Crystal	Symmetry	Functional	Remark	Energy of mixing from Fe5Ir4 and Cr5Ir4 in the I4/mmm structure [meV/atom]
Cr4FeIr4	Imm2	DFT (r2SCAN)	doubtful: the cell and its end members may not have kept one structure	65.13